DFT results

| Formula | Symmetry | System | Theory | Result |
|---|---|---|---|---|
| triclinic Hf2SiGeO8 | No. 2 | - | PBEsol | heat of formation -2.83 eV per atom |
| TaW2N3 | P-62m | (10-10) surface, 8.6 Å film | PBE | WF 4.65 eV |